DFT results

Formula, Symmetry, Method, net spin moment [Bohr magnetons per atom]
LiNb₃O₈, "P2₁/c, no. 14", hybrid DFT (HSE06), 0.00
Mg₃Rh₃In, "R3̄m, no. 166", DFT (r2SCAN), 0.00
Sc₂CO, "R3̄m, no. 166", DFT (r2SCAN), 0.00
Ca2Mg2Zn15, R-3m, DFT (r2SCAN), 0.00
InGe2P, Pmn21, r2SCAN+rVV10, 0.00
Cs₃CoO₄, "P2₁3, no. 198", r2SCAN+U, 0.00
CaTaNbO₄, "Pma2, no. 28", DFT (r2SCAN), 0.00
ThRu₂Os₂As₁₀P₂, "C2/m, no. 12", DFT-PBEsol, 0.00